* Os (0001)/Mg3Sb2 (0001) junction: r²SCAN+rVV10 shortest distance across 2.78 Å, interface dipole 2.78 eV